Task: estimate the r²SCAN+rVV10 result for a loss peak (mostly the O-H stretch of weakly hydrogen-bonded OH bonded to Si; the higher in wavenumber of 2 such) in the infrared difference spectrum (after less before, reacting groups only, field normal to the surface, 20 cm-1 line width) of the step Mo(CO)6 → Mo(CO)5* + CO on hydroxylated α-cristobalite SiO<sub>2</sub>(101) (single silanols, 4.9 OH/nm²) (supercell cross-section 1.6 nm²) (remark: such values missed their lab check in r2SCAN+rVV10; the product may have lower forms).
Answer: band position (harmonic approximation) 3773 cm⁻¹

Task: estimate the r2SCAN meta-GGA result for O-deficient site (V_O) with added Cl close to the a-HfO<sub>2</sub>/a-Al<sub>2</sub>O<sub>3</sub> interface (0.1 Å into the a-Al<sub>2</sub>O<sub>3</sub> from interface 1) (remark: one site in one model; shallow levels aren't counted; the passivant doesn't stay bonded at the defect; includes a wider rearrangement of the stack; its depth differs with its charge).
Answer: thermodynamically stable charge state with E<sub>F</sub> at the valence band maximum of amorphous HfO<sub>2</sub> 3 e and q at E<sub>F</sub> = E<sub>CBM</sub> of amorphous HfO<sub>2</sub> 1 e

Task: estimate the HSE06 hybrid DFT result for the (Ca<sub>Ga</sub>–V<sub>O</sub>) defect complex in monoclinic Ga<sub>2</sub>O<sub>3</sub> (charge +2, spin 1/2, on the Ga site with 4 O at a mean 1.84 Å and the O site with 3 Ga at a mean 1.91 Å, about C1 symmetry, nucleus: O with 2 Ga at 1.90 to 2.06 Å and 1 Ca at 2.34 Å, with the most spin).
Answer: ¹⁷O Fermi contact term -57.7 MHz, ¹⁷O anisotropic HFCC A<sub>aniso</sub> (A∥ = A<sub>iso</sub> + 2A_aniso) -125 MHz, nuclear quadrupole coupling constant of ¹⁷O -12.5 MHz, EFG asymmetry (V<sub>xx</sub> − V<sub>yy</sub>)/V<sub>zz</sub> 0.46, site spin magnetisation (Voronoi-cell integration) 0.829 electrons and s contribution to the site's PAW-sphere spin magnetisation 0.013 electrons

Task: estimate the r2SCAN meta-GGA result for the (C<sub>Si</sub>–O<sub>C</sub>) defect complex in 4H-SiC (4H polytype, charge +1, Cs symmetry, atom: the defect's C, with 3 C as neighbours).
Answer: on-site IFC along the stiffest principal axis (rest of the lattice fixed) 27.0 eV/Å², middle eigenvalue of the on-site force-constant matrix with all other atoms held fixed 26.6 eV/Å² and minimum principal value of the onsite force-constant tensor Φ<sub>ii</sub> (all other atoms clamped) 9.79 eV/Å²

Task: estimate the LAK on r²SCAN geometries result for an O atom (bonded to 1 In and 3 Zn at 1.90 to 2.08 Å) in amorphous In-Zn oxide (In:Zn = 1:2) (defect-free, quenched sample 6) (remark: such values missed their lab check; a learned potential made the glass).
Answer: C_Q(¹⁷O) -2.43 MHz

Task: estimate the HSE06 on r²SCAN geometries result for an In atom (bonded to 6 O; 3.36 Å from the defect) at an O vacancy holding one H (charge -1; as H on metal; the missing O was bonded to 2 In and 1 Ga; nearest metals In at 2.0 Å, In at 2.1 Å, Ga at 2.1 Å, Zn at 2.7 Å and Zn at 3.2 Å) in a-In–Ga–Zn–O with cation ratio In:Ga:Zn = 2:1:1 (remark: such values missed their lab check, which had only other elements; a learned potential made the glass; it may ionize in a larger cell; metals trap two of the electrons, and in HSE06 such forms are almost never as stable as charge +1).
Answer: ¹¹⁵In NQCC (C_Q) -274 MHz

Task: estimate the optB88-vdW//rev-vdW-DF2 result for SiH<sub>3</sub>N(CH<sub>3</sub>)<sub>2</sub> adsorbed on the Co/Si-terminated CoSi<sub>2</sub>(110) surface (remark: the same calculation in rev-vdW-DF2 missed its lab check on binding energies; an adsorbed state has a lower form, perhaps behind a barrier).
Answer: ΔG of adsorption at 200 °C and a pressure of 10 Pa, harmonic adsorbate model 0.43 eV, ΔG of adsorption at 300 °C and a pressure of 10 Pa, harmonic adsorbate model 0.70 eV and ΔG of adsorption at 400 °C and a pressure of 10 Pa, harmonic adsorbate model 0.98 eV

Task: estimate the one-shot HSE06 on r²SCAN+rVV10 orbitals and geometries result for a free-standing (111) slab of polar orthorhombic (Pca21) Hf<sub>0.5</sub>Zr<sub>0.5</sub>O<sub>2</sub> with 6 cation layers (polar axis c, Hf and Zr in alternate planes, with 1 × (OH⁻ added on the positive face and H⁺ added on the negative face), doped with 2 Y for Hf and 1 O vacancy per 45 Å² cell, dopants in the outermost cation layer at the polarization's negative face) (remark: the same calculation in r2SCAN+rVV10 missed its lab check; includes a lasting rearrangement of the host; the doped film is only metastable with the dopants in the middle).
Answer: Y segregation energy relative to the slab centre (negative if favourable) -0.755 eV per Y

Task: estimate the DD-r²SCAN result for the (Sn<sub>In</sub>–V<sub>In</sub>) defect complex in CuAu-I ordered In<sub>0.5</sub>Ga<sub>0.5</sub>As (ordered alloy, ground-state structure in each charge state) (remark: the spin is unsure; not checked against measurements).
Answer: ε(0/-) − E<sub>v</sub> 0.21 eV, pressure coefficient of ε(0/-1) − E<sub>V</sub> -29 meV/GPa and pressure dependence of the (0/-1) level depth below E<sub>C</sub>, d(E<sub>C</sub> − E<sub>T</sub>)/dP 128 meV/GPa

Task: estimate the r2SCAN meta-GGA result for Au migration by the interstitial mechanism in NbSi2 (space group P6222) (remark: not checked against measurements).
Answer: E<sub>m</sub> (3D) 1.17 eV and transition-state solution energy of Au, highest saddle, vs. elemental bulk Au 5.19 eV

Q: What does DFT (PBEsol) give for Hf-substituted Ruddlesden-Popper Sr<sub>5</sub>Ti<sub>4</sub>O<sub>13</sub> (1 Hf on Ti sites per 2 f.u.) (P1, fully optimized at zero pressure) (remark: not checked against measurements)?
A: The calculated VBM–CBM gap is 1.9 eV.

Task: estimate the transition-state theory on PBE0-D3(BJ) with Lindemann falloff result for the gas-phase reaction CF2C(OH)CHC(CF3)OH → CF2CCHC(CF3)O + H2O (remark: the same calculation in ωB97M-V missed its lab check on main-group rates).
Answer: log10 of the pressure-dependent rate constant in s⁻¹ at 300 °C and 100 Pa of N<sub>2</sub> -3.6